## diamond cubic Si, Au$_\text{Si}$–Li$_\text{i}$ complex, charge q = 0, electron spin 1, symmetry ≈ C_3v
PBEsol on HSE06 geometries results
remark: the ground state is unsure
integrated spin density summed over all Au sites: 0.29 electrons
integrated spin density summed over all Li sites: 0.03 electrons
integrated spin density summed over all Si sites: 1.68 electrons